Simulation summary

zinc monoxide, substitutional lithium on the zinc site paired with a missing zinc atom, charge -2, spin 1/2, about C1 symmetry, nucleus: Zn with 4 O at 1.93 to 1.99 Å, 3.48 Å from the atom with the most spin
functional: r²SCAN on HSE06 geometries
remark: the isotropic part lacks core polarization
a_iso(⁶⁷Zn): -2.58 MHz
⁶⁷Zn anisotropic hyperfine constant b (A∥ = a + 2b): 0.11 MHz